DFT results

gas-phase reaction e + La(SH) → La⁺ + SH + 2e; ωB97M-V//ωB97X-D3(BJ) (remark: not checked against measurements; spin-contaminated; an atom's spin-orbit lowering may be too small); thermochemical threshold energy at 0 K 9.29 eV
appearance of I⁺ from gaseous WI$_3$ under electron impact (co-products: WI$_2$ + 2 e⁻); CCSD(T)//ωB97X-D3(BJ) (remark: not checked against measurements; includes a large, rough spin-orbit shift); thermochemical threshold energy at 0 K 13.25 eV
gas-phase dissociative electron attachment e⁻ + Mg(EtCp) → Mg + EtCp⁻; ωB97M-V//ωB97X-D3(BJ) (remark: not checked against measurements); thermochemical threshold energy at 0 K -0.06 eV
electron-impact fragmentation of NiOF gas into the cation NiO⁺ and the atomic anion F⁻; CCSD(T)//ωB97X-D3(BJ) (remark: not checked against measurements; some of this molecule's thresholds have a large triples correction); thermochemical threshold energy at 0 K 10.41 eV
the gas-phase dissociative ionization e⁻ + AuCl(PH3) → AuCl + PH3⁺ + 2 e⁻; ωB97M-V//ωB97X-D3(BJ) (remark: not checked against measurements); thermochemical threshold energy at 0 K 12.11 eV
CrOCl(NH$_2$)⁺ formation from gas-phase CrO$_2$Cl(NH$_2$) (e⁻ + CrO$_2$Cl(NH$_2$) → CrOCl(NH$_2$)⁺ + O + 2e⁻); PBE0-D3(BJ)//ωB97X-D3(BJ) (remark: not checked against measurements; the double hybrid and the other functionals disagree); thermochemical threshold energy at 0 K 13.20 eV
gas-phase dissociative ionization e⁻ + AsH2(OSiMe3) → AsH2⁺ + OSiMe3 + 2 e⁻; ωB97M-V//ωB97X-D3(BJ) (remark: not checked against measurements); thermochemical threshold energy at 0 K 12.71 eV
gas-phase dissociative ionization e⁻ + Hdmpd → (CH3)2CCHC(CH2)2 + H⁺ + 2 e⁻, parent molecule: 2,4-dimethyl-1,3-pentadiene; r²SCAN-D4//ωB97X-D3(BJ); thermochemical threshold energy at 0 K 17.11 eV